Computed values

formula  symmetry  functional  result
PbCaGeCl6  P4_2nm  r2SCAN+rVV10  closest Ge–Cl contact distance 2.63 Å; closest Ca–Cl contact distance 2.72 Å; closest Pb–Cl contact distance 2.86 Å
ScHf3Ni12  P4/mmm  DFT-r2SCAN  closest Hf–Ni contact distance 2.58 Å; closest Sc–Ni contact distance 2.60 Å